## gaseous Sn(SiH3)2, name: bis(silyl)tin
G0W0@ωB97X-D3(BJ)//ωB97X-D3(BJ) results
IE of occupied level 1, numbered from the top with degenerate levels merged: 8.3 eV